According to PBE0, a La-for-Hf substitution next to a Zr-for-Hf substitution in polar orthorhombic hafnium oxide (Pca21, No. 29) has a binding energy of the complex (positive = bound) for La_Hf⁰ + Zr_Hf⁰ → (La_Hf–Zr_Hf)⁰ of 0.01 eV and a binding energy of the complex (positive = bound) for La_Hf⁻ + Zr_Hf⁰ → (La_Hf–Zr_Hf)⁻ of 0.01 eV.
According to DFT-HSE06, a C-for-O substitution next to a Ga interstitial in beta-gallium oxide (C2/m, No. 12) (remark: C_O–Ga_i(+7) may not be converged) has a binding energy of the complex (positive = bound) for C_O⁴⁺ + Ga_i³⁺ → (C_O–Ga_i)⁷⁺ of -2.47 eV.
According to DFT-r2SCAN, a N-for-O substitution next to a Si-for-Zr substitution in monoclinic zirconia (P21/c, No. 14) has a binding energy of the complex (positive = bound) for N_O²⁺ + Si_Zr⁰ → (N_O–Si_Zr)²⁺ of 1.71 eV and a binding energy of the complex (positive = bound) for N_O⁻ + Si_Zr⁰ → (N_O–Si_Zr)⁻ of 0.40 eV.
According to DFT-HSE06, Bi on a lattice site next to a Si interstitial in diamond cubic silicon (Fd-3m, No. 227) has a binding energy of the complex (positive = bound) for Fermi level at the valence band maximum of -0.65 eV, a binding energy of the complex (positive = bound) for Fermi level in the middle of the gap of -0.13 eV, a binding energy of the complex (positive = bound) for Fermi level at the conduction band minimum of 0.65 eV and a binding energy of the complex (positive = bound) for neutral defects of 0.47 eV.